According to r2SCAN, BaW2O6(111) surface (space group C2/m) has a surface energy of 0.63 J m-2. At the r2SCAN level, ordered Sn0.75Ge0.25O2(011) surface (space group Immm) shows a surface energy of 1.35 J m-2.